Calculations on an O atom (bonded to 2 In and 2 Zn; 2.40 Å from the defect) at interstitial H (charge -1; as H on metal; nearest metals Ga at 1.8 Å, Zn at 1.8 Å, Zn at 2.0 Å, Ga at 2.7 Å and In at 3.5 Å) in InGaZnO4 quenched into the amorphous state at 270 K ps⁻¹ with LAK on r2SCAN geometries (remark: such values missed their lab check; a learned potential made the glass; usually not the lowest form at this charge) yield a quadrupole coupling C_Q of ¹⁷O of 1.64 MHz.

Calculations on an O atom (bonded to 2 In and 1 Zn; 2.57 Å from the defect) at interstitial H (charge -1; as a hydroxyl; nearest metals Zn at 2.4 Å, Zn at 2.5 Å, In at 2.8 Å, In at 2.9 Å and In at 2.9 Å) in amorphous In-Ga-Zn-O (In:Ga:Zn = 2:2:1) with HSE06 on r2SCAN geometries (remark: such values missed their lab check; a learned potential made the glass; metals trap two of the electrons, and in HSE06 such forms are almost never as stable as charge +1; includes a lasting rearrangement of the glass) yield a quadrupole coupling C_Q of ¹⁷O of 5.95 MHz.

Calculations on an O atom (bonded to 2 In and 1 Ga; to 3 In and 1 Ga without the defect; 3.20 Å from the defect) at interstitial H (charge -1; as a hydroxyl; nearest metals Ga at 2.5 Å, Ga at 2.6 Å, In at 2.8 Å, Ga at 3.1 Å and Ga at 3.1 Å) in amorphous In-Ga-Zn-O (In:Ga:Zn = 2:1:1) with LAK on r2SCAN geometries (remark: such values missed their lab check; a learned potential made the glass; it may ionize in a larger cell; metals trap two of the electrons, and in HSE06 such forms are almost never as stable as charge +1; includes a lasting rearrangement of the glass) yield a quadrupole coupling C_Q of ¹⁷O of 3.32 MHz.

Calculations on an O atom (bonded to 3 In; 2.76 Å from the defect) at interstitial H (charge -1; as H on metal; nearest metals In at 1.8 Å, In at 2.1 Å, Zn at 2.5 Å, Ga at 2.5 Å and Zn at 3.2 Å) in amorphous In-Ga-Zn-O (In:Ga:Zn = 4:2:3) with HSE06 on r2SCAN geometries (remark: such values missed their lab check; a learned potential made the glass; usually not the lowest form at this charge) yield a quadrupole coupling C_Q of ¹⁷O of 4.83 MHz.